Computed values

With r2SCAN, we obtain for LiAgGeS$_{3}$ (#4) a mean Li-site bond distance (CN = 4) of 2.431 Å.